GGA-PBEsol predicts that the Fe<sub>5</sub>Al<sub>4</sub>Si (110) surface (P4/mmm, No. 123) (8.0 Å thick film) has a surface energy per unit area of 2.34 J m-2.
GGA-PBEsol predicts that the K<sub>3</sub>CrH<sub>6</sub> (110) surface (Fm-3m, No. 225) (11.9 Å thick film) has a surface energy per unit area of 0.36 J m-2.
GGA-PBEsol gives the SrMnPdAs<sub>2</sub> (100) surface (I-4m2, No. 119) (8.3 Å thick film) a surface energy per unit area of 1.02 J m-2.
LDA predicts that the WPd<sub>4</sub> (001) surface (I4/m, No. 87) (7.6 Å thick film) (remark: doubtful: it includes the strain energy of another functional's geometry) has a surface energy per unit area of 2.64 J m-2.
SevenNet-0 (machine-learned potential) gives the 2H-gold (11-20) surface (7.1 Å thick film) a surface energy per unit area of 0.84 J m-2. In experiments on Au (Fm-3m), the mean surface energy is 1.35 J/m² (solid-vapor interface).
HSE gives the Pd<sub>2</sub>In (110) surface (C2/m, No. 12) (14.7 Å thick film) (remark: doubtful: it includes the strain energy of another functional's geometry) a surface energy per unit area of 1.43 J m-2.
LDA predicts that the (11-20) surface of Au2Cu2Sn3Bi (P3m1) (6.4 Å film) (remark: doubtful: it includes the strain energy of another functional's geometry) has a surface energy per unit area of 1.03 J m-2.
HSE predicts that the (010) surface of Ag8Cu (P-1) (9.7 Å film) (remark: doubtful: it includes the strain energy of another functional's geometry) has a surface energy per unit area of 0.94 J m-2.
GGA-PBEsol gives the BaMn<sub>2</sub>Bi<sub>2</sub> (101) surface (I4/mmm, No. 139) (12.9 Å thick film) (remark: not the ground state) a surface energy per unit area of 0.49 J m-2.
r²SCAN predicts that the (110) surface of Sr2SnO4 (Cmce) (7.8 Å film) has a surface energy per unit area of 1.25 J m-2.
GGA-PBEsol gives the Mg<sub>2</sub>Pd<sub>4</sub>Sn<sub>3</sub> (001) surface (C2/m, No. 12) (9.1 Å thick film) a surface energy per unit area of 0.88 J m-2.
r²SCAN predicts that the (100) surface of Cs2PbBr4 (C2/m) (12.5 Å film) has a surface energy per unit area of 0.14 J m-2.
BEEF-vdW gives the Ta<sub>3</sub>Mn (110) surface (P4/mmm, No. 123) (8.8 Å thick film) (remark: doubtful: it includes the strain energy of another functional's geometry) a surface energy per unit area of 2.78 J m-2.
GGA-PBEsol gives the TbNiSb<sub>2</sub> (100) surface (P4/nmm, No. 129) (6.4 Å thick film) a surface energy per unit area of 1.09 J m-2.
MACE-MPA-0 (machine-learned potential) gives the Ta<sub>4</sub>CoSi (100) surface (I422, No. 97) (9.2 Å thick film) a surface energy per unit area of 2.80 J m-2.
r2SCAN+SOC gives the (100) surface of MgAuZn2 (I-4m2) (12.2 Å film) (remark: doubtful: it includes the strain energy of another functional's geometry) a surface energy per unit area of 1.02 J m-2.
r²SCAN predicts that the Sr<sub>3</sub>Au<sub>2</sub>Sn (110) surface (P4/mmm, No. 123) (10.7 Å thick film) has a surface energy per unit area of 0.57 J m-2.
MACE-MPA-0 (machine-learned potential) predicts that the monazite-type lead(II) selenate (001) surface (3.5 Å thick film) has a surface energy per unit area of 0.25 J m-2.
GGA-PBEsol gives the Ta<sub>2</sub>WMn (110) surface (Fm-3m, No. 225) (11.1 Å thick film) a surface energy per unit area of 3.13 J m-2.
SevenNet-l3i5 (machine-learned potential) predicts that the Pd<sub>4</sub>AuIn (010) surface (C2/m, No. 12) (3.9 Å thick film) has a surface energy per unit area of 1.35 J m-2.
MACE-MPA-0+D3(BJ) (machine-learned potential) gives the CdGa<sub>2</sub>GeO<sub>6</sub> (001) surface (C2/c, No. 15) (7.9 Å thick film) a surface energy per unit area of 1.29 J m-2.
GGA-PBEsol gives the (11-20) surface of In3Al2P4Sb (R3m) (4.1 Å film) a surface energy per unit area of 0.56 J m-2.
r2SCAN+rVV10 predicts that the (110) surface of AcSCl (F-43m) (22.1 Å film) has a surface energy per unit area of 0.63 J m-2.
PET-MAD-S 1.6 (machine-learned potential) predicts that the zinc-blende beryllium polonide (110) surface (6.2 Å thick film) has a surface energy per unit area of 0.43 J m-2.
TM predicts that the Ag<sub>13</sub>In<sub>2</sub> (110) surface (P-1, No. 2) (7.8 Å thick film) (remark: doubtful: it includes the strain energy of another functional's geometry) has a surface energy per unit area of 1.35 J m-2.
r2SCAN+SOC gives the platinum monosilicide (101) surface (I4/mcm, No. 140) (8.0 Å thick film) (remark: doubtful: it includes the strain energy of another functional's geometry) a surface energy per unit area of 1.54 J m-2.
optB86b-vdW gives the SnTe<sub>5</sub> (100) surface (P2/m, No. 10) (16.4 Å thick film) (remark: doubtful: it includes the strain energy of another functional's geometry) a surface energy per unit area of 0.43 J m-2.
MS1 predicts that the Ru<sub>2</sub>CuAl<sub>3</sub> (001) surface (Pmma, No. 51) (12.6 Å thick film) (remark: doubtful: it includes the strain energy of another functional's geometry) has a surface energy per unit area of 1.53 J m-2.
MACE-MPA-0 (machine-learned potential) gives the NiCu<sub>2</sub>Sn<sub>4</sub> (010) surface (C2/m, No. 12) (8.2 Å thick film) a surface energy per unit area of 0.70 J m-2.
HSE predicts that the Sc<sub>2</sub>NO (001) surface (C2/c, No. 15) (8.9 Å thick film) (remark: doubtful: it includes the strain energy of another functional's geometry) has a surface energy per unit area of 1.31 J m-2.
HISS gives the (100) surface of AuSn3Sb (P21/c) (9.6 Å film) (remark: doubtful: it includes the strain energy of another functional's geometry) a surface energy per unit area of 0.34 J m-2.
SevenNet-0 (machine-learned potential) predicts that the BaAg<sub>2</sub>Bi<sub>2</sub> (100) surface (P4/nmm, No. 129) (7.4 Å thick film) has a surface energy per unit area of 0.31 J m-2.